Ta3W2N5 (Amm2) by DFT (LDA) => density of states N(E) averaged over approximately E_F ± 0.2 eV 0.344 states/eV per atom
Si3GeGa2 (F222) by DFT-PBE => theoretical E_gap 0.00 eV
GaBAsSb (Pmm2), +1.5% uniaxial strain along [100] by AM05 (remark: doubtful) => density of states N(E) averaged over approximately E_F ± 0.2 eV 0.038 states/eV per atom
La2LuAlO6 (C2/m), -1.2% uniaxial strain along [010] by PET-OMat-S (machine-learned potential) => atomic volume 12.8 Å^3/atom
tetragonal Hf1 O9 Sr3 Ti2 (P4/mmm), -0.5% biaxial strain parallel to (100) by DFT-r2SCAN => m_e* 0.67 m_e
rhombohedral In1 N2 Sc1 (R-3m), +3% biaxial strain parallel to (11-20) by PET-OMat-S (machine-learned potential) => atomic volume 12.8 Å^3/atom
trigonal Ag2 In2 S5 Zn1 (P3m1), biaxially strained by +4.5% in the (0001) plane, cell otherwise fixed by DFT (LDA) => density of states N(E) averaged over approximately E_F ± 0.4 eV 0.350 states/eV per atom
orthorhombic Ag12 Sb1 Sn3 (Pmm2), -4.5% strain applied along the [100] axis by DFT-r2SCAN => density of states N(E) averaged over approximately E_F ± 0.4 eV 0.246 states/eV per atom, strain energy 10.59 meV per atom, uniaxial stress (tension positive) -4.166 GPa
delta-TaN by LAK => bulk modulus B 332 GPa [measured: TaN (phase not stated): bulk modulus 288 GPa]
Sc2AlGaN4 (P-1), P-1 order with 80% unlike pairs by PET-OMat-S (machine-learned potential) => bulk modulus B 199 GPa
tetragonal Ga1 N2 O8 Sc1 (P-4) by DFT-PBEsol (remark: without LO-TO splitting) => highest Γ-point phonon frequency 1017 cm^-1
InLaNb2O7 (I-4m2) by HSEsol => theoretical E_gap 0.89 eV
LuTlSe2 (R-3m) by DFT-PBEsol => atomic volume 26.8 Å^3/atom
tetragonal Au2 Cd1 S4 Sn1 (I-42m) by DFT-r2SCAN => theoretical E_gap 0.00 eV
orthorhombic Ba1 Hf2 O6 Sr1 (Amm2) by MACE-MPA-0 (machine-learned potential) => E_f -3.53 eV atom⁻¹
tetragonal Li1 O1 S1 Tl1 (P4/nmm) by vdW-DF-cx (remark: doubtful) => density of states N(E) averaged over approximately E_F ± 0.2 eV 0.136 states/eV per atom